Computed values

Compound; Symmetry; Case; Method; Remark; Result
tetrakis(dimethylamido)hafnium(IV) on the bare (110) face of tungsten; -; coverage 0.88 per nm², intact; rev-vdW-DF2; at best metastable, as a reacted form is lower in r2SCAN+rVV10; shortest bond from adsorbate N to surface W 2.31 Å
silicon–chlorine neutral-atom pair in isolation; -; lowest electronic state found, relative to the separate atoms; scalar-relativistic MP2; not checked against measurements; "interaction energy ΔE_int at 1.5 Å 2.479 eV; interaction energy ΔE_int at 1.6 Å -0.622 eV; interaction energy ΔE_int at 1.8 Å -3.595 eV"
gas-phase dissociation C4F10⁻ (much stretched) → CF3CFCF2CF3⁻ + F; -; parent molecule: decafluorobutane; ωB97M-V//ωB97X-D3(BJ); not checked against measurements; energy of dissociation at 0 K 2.26 eV
rutile titania; P4_2/mnm; Ta at an interstitial site, with the pure elements as reservoirs; DFT-HSE06; "a lower state may be missing; an unsure finite-size correction; the guest may have taken a host atom's site; a hybrid suits this metal reservoir poorly; not checked against measurements"; "formation energy with the Fermi level at midgap -7.44 eV; lowest-formation-energy charge state at midgap 5 e; charge-state +5 formation energy (E_F at the VB maximum) -15.96 eV"
bond cleavage in isolated AlCl(SH)⁻ giving AlCl⁻ + SH; -; -; ωB97M-V//ωB97X-D3(BJ); not checked against measurements; energy of dissociation at 0 K 4.06 eV
wurtzite AlN; P63mc; Ru on Al's site, net spin 0 μB at charge +1 and 1 μB at charge 0; HISS; such barriers missed their lab check, and real ones can be far lower; "Marcus activation energy for electron capture by the defect in charge state +1 2.13 eV; classical hole trapping barrier from configuration-coordinate potential energy curves, defect charge 0 before capture 1.64 eV; nonradiative hole capture barrier in the Marcus approximation, charge state 0 before capture 1.40 eV"
(0001)-oriented α-quartz SiO2 taken from a bare surface of siloxane bridges to a loading of 7.0 adsorbed HBr per nm²; -; 1.44 nm² cell; r2SCAN+rVV10; a rebuilt layer, which a real surface needn't reach; "Bader charge state (average net charge) of newly added H attached to 1 O 0.62 e; average H-O distance for added H with 1 bonded O neighbors 0.984 Å"
amorphous Si2N2O with 1.7 NH2, 3.4 OH and 3.4 NH per nm²; -; "reaction O-[C3H9Si]* + MoO2Cl2 → O-MoOCl2(O[C3H9Si])* at a full inhibitor layer of (dimethylamino)trimethylsilane (bound by SiMe3(NMe2) + H* → SiC3H9* + C2H7N; 2.5 per nm²), 1.18 nm² cell"; HSE06-D3(BJ)//r2SCAN+rVV10; "not checked against measurements; its edge-sharing tetrahedra may be unusually reactive; one patch of a glass that a learned potential made; the slab has a lower form"; "transition-state energy relative to the separated reactants 1.32 eV; activation energy from the adsorbed state 1.88 eV; reaction energy before product desorption, relative to the separated reactants -0.26 eV"
cyclic C(CH3)CH2CH2CH2CH adsorbed on the Pt(111) surface; -; -; detailed balance with unit sticking on rev-vdW-DF2; this method missed its lab check on binding energies; "log10 of the rate constant for desorption in s⁻¹ at 200 °C 2.0; log10 of the rate constant for desorption in s⁻¹ at 300 °C 4.8; log10 of the rate constant for desorption in s⁻¹ at 400 °C 6.8"
monoclinic HfO2(-111) hydroxylated to 2.3 bridged and 2.3 terminal OH groups/nm²; -; "N atom (in C8H21HfN2O; bonded to 2 C and Hf) of the adsorbed product of the step O-Hf(NEt2)3* + H2O → O-Hf(NEt2)2(OH)* + HNEt2 (earlier: Hf(NEt2)4 binds at O-H and loses NEt2 as HNEt2), coverage 0.76 per nm²"; PBEsol ΔSCF on r2SCAN+rVV10 geometries; "its lab check passed, but had no case like this; the product may have lower forms"; E_B(N 1s) (adsorbate-free surface E_vac = 0, calibrated to one experimental line) 402.74 eV
vanadium disilicide (VSi2); P6_222; 0.2 at.% excess V; RPBE + transition-state theory with r2SCAN vibrations; "the same calculation in r2SCAN missed its lab check on diffusion in compounds; leaves out a mechanism that could be faster; a lower path may exist"; "activation energy for net-transport (non-tracer) diffusion of whole formula units in the basal plane at 300 °C 5.31 eV; log10 of the mass-transport (not tracer) diffusion coefficient of whole formula units in cm²/s at 100 °C in the basal plane -71.7; log10 of the mass-transport (not tracer) diffusion coefficient of whole formula units in cm²/s at 300 °C in the basal plane -46.7; log10 of the mass-transport (not tracer) diffusion coefficient of whole formula units in cm²/s at 400 °C in the basal plane -39.7"
amorphous sp² network of BN; -; one Ne atom, at one cell's lowest site, centred 3.01 Å from the nearest atom of the undisturbed glass, closest contact Ne to B 3.07 Å; PBE0-D3(BJ) on r2SCAN+rVV10 geometries; "not checked against measurements; the glass is a bond-switching model; bonds of the glass change; counted from a lower form of the glass"; solution energy (relative to the free gas, negative if bound) -0.09 eV
amorphous In-Ga-Zn oxide (In:Ga:Zn = 1:1:4); -; "O atom (bonded to 1 In, 1 Ga and 1 Zn; 3.83 Å from the defect) at interstitial H (charge -1; as a hydroxyl; nearest metals Zn at 2.5 Å, Zn at 2.6 Å, In at 2.7 Å, In at 2.8 Å and Zn at 2.9 Å)"; LAK on r2SCAN geometries; "such values missed their lab check; a learned potential made the glass; it may ionize in a larger cell; metals trap two of the electrons, and in HSE06 such forms are almost never as stable as charge +1"; ¹⁷O NMR quadrupolar coupling parameter C_Q -2.87 MHz
gas-phase ion-pair dissociation e⁻ + PF2Cl → PF2⁺ + Cl⁻ + e⁻; -; -; CCSD(T)//ωB97X-D3(BJ); not checked against measurements; thermodynamic threshold energy at 0 K 8.95 eV
PdBiSe; P2_13; r2SCAN structure; DFT-HSE06; -; "areal ballistic conductance for transport normal to the (001) plane 0.261 ×10¹⁵ S/m²; areal ballistic conductance for transport normal to the (110) plane 0.248 ×10¹⁵ S/m²; areal ballistic conductance for transport normal to the (111) plane 0.250 ×10¹⁵ S/m²"
bare Ru(0001) vs. methylated a-SiO2 as a SiOCH model (2.8 nm⁻² Si-CH3, 1.4 nm⁻² OH); -; initial uptake of bis(cyclopentadienyl)ruthenium with no inhibitor, precursor at 10 Pa; transition-state theory on r2SCAN+rVV10 (no better than guessing on published processes); "this method missed its lab check on sticking probabilities; first steps on ideal surfaces, not a film's selectivity; one patch of a glass that a learned potential made; the slab may have a lower form; this approach missed its lab check on selectivity; uptake on Ru(0001) may be too high; uptake on SiOCH may be too low"; "lg of the substrate-to-substrate uptake rate ratio, Ru(0001) divided by SiOCH, T = 150 °C 23.9; lg of the substrate-to-substrate uptake rate ratio, Ru(0001) divided by SiOCH, T = 250 °C 19.2; lg of the substrate-to-substrate uptake rate ratio, Ru(0001) divided by SiOCH, T = 350 °C 16.1"